First-principles data

When the band of the bend of CH bonded to two C and two Mo (mixed with the C-C stretch of CH bonded to two C and two Mo; the 6th highest in wavenumber of 7 such; 4 modes per cell) at the reacting site before the step C5H5* → C5H4* + H* (earlier: Cp is adsorbed alone) on clean Mo(110) surface (1.1 nm² cell) is calculated with r2SCAN+rVV10 (remark: such values missed their lab check in r2SCAN+rVV10), the harmonic vibrational frequency of the band's lowest mode is 879 cm^-1 and the ω_harm (highest mode of the band) is 933 cm^-1. We ran r2SCAN+rVV10 on the band of the antisymmetric deformation of SiH3 bonded to Si (mixed with the antisymmetric deformation of SiH3 bonded to Ge; 2 modes per cell) at the reacting site after the step Si2H6(g) → SiH3* + SiH3* (at two bonded surface atoms (bare Si and bare Ge)) on Si(110) covered with hydrogen except at the reacting site (1.3 nm² cell) (remark: the product may have lower forms) and found that its harmonic vibrational frequency of the band's lowest mode is 928 cm^-1 and its ω_harm (highest mode of the band) is 946 cm^-1. We ran r2SCAN+rVV10 on the band of the bend of CH bonded to two C and Rh (mixed with the C-C stretch of CH bonded to two C and Rh; the 4th highest in wavenumber of 6 such; 2 modes per cell) at the reacting site before the step C5H5* + H* → CpH (earlier: CpH dissociates at a bond to H) on clean Rh(111) surface (1.0 nm² cell) (remark: such values missed their lab check in r2SCAN+rVV10) and found that its harmonic vibrational frequency of the band's lowest mode is 938 cm^-1 and its ω_harm (highest mode of the band) is 962 cm^-1. When the band of the rock of CH3 bonded to N (mixed with the antisymmetric deformation of CH3 bonded to N; the highest in wavenumber of 3 such; 2 modes per cell) at the reacting site after the step O-SiMe3* + ZrCp(NMe2)3 → O-Zr(C5H5)(NMe2)2* + SiMe3(NMe2) (earlier: SiMe3(NMe2) binds at O-H and loses NMe2 as HNMe2) on α-cristobalite SiO₂(101) with a single-silanol density of 4.9 nm⁻² (1.6 nm² cell) is calculated with r2SCAN+rVV10 (remark: such values missed their lab check in r2SCAN+rVV10; the product may have lower forms), the harmonic vibrational frequency of the band's lowest mode is 1257 cm^-1 and the ω_harm (highest mode of the band) is 1280 cm^-1. We ran r2SCAN+rVV10 on the band of the antisymmetric C-H stretch of CH3 bonded to N (2 modes per cell) at the reacting site after the step NMe2* → MeN=CH2* + H* (earlier: NMe2 is adsorbed alone) on clean Ru(0001) surface (1.0 nm² cell) (remark: such values missed their lab check in r2SCAN+rVV10; the product may have lower forms) and found that its harmonic vibrational frequency of the band's lowest mode is 3016 cm^-1 and its ω_harm (highest mode of the band) is 3048 cm^-1. When the band of the C-H stretch of CH bonded to two C and W (the highest in wavenumber of 3 such; 2 modes per cell) at the reacting site after the step aniline → NHPh* + H* (aniline dissociates at a bond to H) on bare W(110) (1.1 nm² cell) is calculated with r2SCAN+rVV10 (remark: such values missed their lab check in r2SCAN+rVV10; the product may have lower forms), the harmonic vibrational frequency of the band's lowest mode is 3150 cm^-1 and the ω_harm (highest mode of the band) is 3156 cm^-1. We ran r2SCAN+rVV10 on the band of the Si-N stretch of NH2 bonded to Si (mixed with the antisymmetric Si-N stretch of NH bonded to two Si; 4 modes per cell) at the reacting site before the step N-H* + Hf(NMe2)4 → N-Hf(NMe2)3* + HNMe2 on β-Si₃N₄(101̄0) with 4.5 NH₂/nm² and 4.5 NH/nm² (1.3 nm² cell) (remark: such values missed their lab check in r2SCAN+rVV10) and found that its harmonic vibrational frequency of the band's lowest mode is 802 cm^-1, its ω_harm (highest mode of the band) is 856 cm^-1, its vibrational wavenumber (harmonic, probing field normal to the surface) is 855 cm^-1 and its harmonic wavenumber ν̃ probed by an in-plane electric field is 846 cm^-1. When the band of the antisymmetric C-H stretch of CH3 bonded to C (mixed with the symmetric C-H stretch of CH2 bonded to C and Ir; 2 modes per cell) at the reacting site before the step Et* + H* → C2H6 (earlier: C2H6 dissociates at a bond to H) on clean Ir(111) surface (1.0 nm² cell) is calculated with r2SCAN+rVV10 (remark: such values missed their lab check in r2SCAN+rVV10), the harmonic vibrational frequency of the band's lowest mode is 3000 cm^-1 and the ω_harm (highest mode of the band) is 3025 cm^-1.